* NbW2Mo9 (Immm, orthorhombic): optB88-vdW density of states within about 0.4 eV of the Fermi level 0.606 states/eV per atom
* NiPt3 (R-3m, rhombohedral): r2SCAN density of states within about 0.4 eV of the Fermi level 1.033 states/eV per atom, spin polarisation near the Fermi level -31.24 %, largest spin moment on one atom 1.072 μB
* ordered Ba0.5Ca0.5PAs (P-1, triclinic): BEEF-vdW density of states within about 0.4 eV of the Fermi level 0.208 states/eV per atom, energy of mixing from BaPAs and CaPAs in the P21/m structure 40.90 meV/atom
* SrMgAg2Si2 (C2/m): TM density of states within about 0.4 eV of the Fermi level 0.404 states/eV per atom
* CdNSe2S (P-1, triclinic): r2SCAN density of states within about 0.4 eV of the Fermi level 0.183 states/eV per atom
* GaAl5N5P (P3m1): MGGAC density of states within about 0.4 eV of the Fermi level 0.073 states/eV per atom
* Ge3P4 (Fd-3m, cubic): LDA density of states within about 0.4 eV of the Fermi level 0.507 states/eV per atom
* Mg2InHf3Ir6 (Immm, orthorhombic): r²SCAN+rVV10 density of states within about 0.4 eV of the Fermi level 0.240 states/eV per atom
* ordered Mo0.75W0.25Se3 (P-1, triclinic): AM05+U density of states within about 0.4 eV of the Fermi level 0.423 states/eV per atom
* Sc6NiRu2Ir3 (C2/m, monoclinic), +2% uniaxial strain along [010]: HSE06 density of states within about 0.4 eV of the Fermi level 0.279 states/eV per atom, energy relative to the unstrained cell 4.765 meV/atom, uniaxial stress, positive in tension 4.612 GPa
* Gd4Pd3PtBi4 (P-43m, cubic): HSE06 density of states within about 0.4 eV of the Fermi level 0.038 states/eV per atom, spin polarisation near the Fermi level 14.50 %, largest spin moment on one atom 7.080 μB
* VMoSi2Ge2 (Cm, monoclinic): PBEsol density of states within about 0.4 eV of the Fermi level 0.352 states/eV per atom, shear modulus (Hill average) 144.7 GPa, Young's modulus (Hill average) 342.7 GPa, highest zone-centre vibration of the computed cell 355.4 cm⁻¹, energy of mixing from VMoSi4 and VMoGe4 in the C2/m structure 26.67 meV/atom, Poisson's ratio (Hill average) 0.184
* MnCo5Pt2 (I4/mmm, tetragonal): optB86b-vdW density of states within about 0.4 eV of the Fermi level 1.310 states/eV per atom, spin polarisation near the Fermi level -28.77 %, largest spin moment on one atom 2.880 μB
* Rh3Pt3Au2Zn4 (I4/mmm, tetragonal), -0.8% uniaxial strain along [001]: HSE06 density of states within about 0.4 eV of the Fermi level 0.447 states/eV per atom, energy relative to the unstrained cell 0.294 meV/atom, uniaxial stress, positive in tension -0.439 GPa
* NiCu2Ag (P2/m, monoclinic): PBEsol density of states within about 0.4 eV of the Fermi level 0.643 states/eV per atom, spin polarisation near the Fermi level -9.06 %, shear modulus (Hill average) 60.01 GPa, Young's modulus (Hill average) 160.5 GPa, highest zone-centre vibration of the computed cell 273.9 cm⁻¹, largest spin moment on one atom 0.125 μB
* Ca3MgAg2 (P4/mmm, tetragonal): PBEsol density of states within about 0.4 eV of the Fermi level 0.728 states/eV per atom
* CrIr2 (C2/m, monoclinic): PBEsol density of states within about 0.4 eV of the Fermi level 1.001 states/eV per atom, shear modulus (Hill average) 199.2 GPa, Young's modulus (Hill average) 498.0 GPa, highest zone-centre vibration of the computed cell 248.2 cm⁻¹, largest spin moment on one atom 0.790 μB, Poisson's ratio (Hill average) 0.250
* Hf2ZrTi3N6 (C2/m, monoclinic), -1.6% uniaxial strain along [100]: r²SCAN+SOC density of states within about 0.4 eV of the Fermi level 0.381 states/eV per atom, energy relative to the unstrained cell 3.451 meV/atom, uniaxial stress, positive in tension -6.528 GPa
* MgCuCd2Se4 (I-42m, tetragonal): AM05 density of states within about 0.4 eV of the Fermi level 0.603 states/eV per atom
* FeCo3B2 (Fmm2, orthorhombic): WC density of states within about 0.4 eV of the Fermi level 0.957 states/eV per atom, spin polarisation near the Fermi level -47.58 %, largest spin moment on one atom 2.130 μB
* Hf2ZrSnSe4S4 (C2/m, monoclinic): r2SCAN density of states within about 0.4 eV of the Fermi level 0.144 states/eV per atom
* AuF2 (Cmce): LDA density of states within about 0.4 eV of the Fermi level 0.419 states/eV per atom
* Pt4AgTi3Cu2 (Pmmm): MS-PBEl density of states within about 0.4 eV of the Fermi level 0.638 states/eV per atom
* TiTe2 (Pbcn, orthorhombic): optB86b-vdW density of states within about 0.4 eV of the Fermi level 0.638 states/eV per atom
* RuSi (P4/nmm, tetragonal): TM density of states within about 0.4 eV of the Fermi level 0.542 states/eV per atom
* V2CAs2 (C2/m, monoclinic): BEEF-vdW density of states within about 0.4 eV of the Fermi level 0.644 states/eV per atom
* Zr3B4 (Immm): HSE06 density of states within about 0.4 eV of the Fermi level 0.354 states/eV per atom
* HgSnBi2 (I-42d): PBEsol density of states within about 0.4 eV of the Fermi level 0.227 states/eV per atom
* HfPt2Ni (P4/mmm, tetragonal): HSE06 density of states within about 0.4 eV of the Fermi level 0.141 states/eV per atom
* Zr8Fe3Ni (P422): AM05 density of states within about 0.4 eV of the Fermi level 1.125 states/eV per atom
* ordered Mo0.5W0.5O2 (P-42_1m, tetragonal): LDA density of states within about 0.4 eV of the Fermi level 0.267 states/eV per atom
* YGe (P2_1/m, monoclinic): HSE12 density of states within about 0.4 eV of the Fermi level 0.370 states/eV per atom, highest zone-centre vibration of the computed cell 215.6 cm⁻¹